Simulation summary

PBEsol predicts that a tin-on-phosphorus substitution (Sn(P)) (site 6 of 7) in In5Al3P7As [No. 160] (on 1 of 28 sublattice sites) (remark: doubtful: the moment doesn't fit the electron count, so bands are partly filled on this k-mesh) has a total magnetic moment per cell of 0.556 Bohr magnetons and a maximum site-projected spin moment of 0.103 Bohr magnetons.